Computed values

Ti2WCu (P4/mmm), neutral W vacancy, 32-atom cell, from the pure elements by r2SCAN+D3(BJ)-ATM -> defect formation energy 2.10 eV